DFT results

C7H3Li2NO4 [C2/c, No. 15] by r2SCAN+rVV10 → electrons per atom (filled shells, C 2p) 2.5, band centre from the valence band top (filled shells, C 2p) -4.95 eV, electrons per atom (filled shells, O 2p) 4.8, band centre from the valence band top (filled shells, O 2p) -2.62 eV, electrons per atom (filled shells, N 2p) 3.7, band centre from the valence band top (filled shells, N 2p) -3.65 eV